Within LAK on r2SCAN geometries, an O atom (bonded to 2 In and 1 Ga; 3.33 Å from the defect) at interstitial H (charge +1; as a hydroxyl; nearest metals Zn at 2.4 Å, Zn at 2.5 Å, In at 2.6 Å, In at 2.8 Å and Ga at 3.3 Å) in a-InGaZnO4 obtained at a quenching rate of 3 K ps⁻¹ (remark: such values missed their lab check; a learned potential made the glass) is found to have a C_Q (e²qQ/h) of ¹⁷O of 5.17 MHz.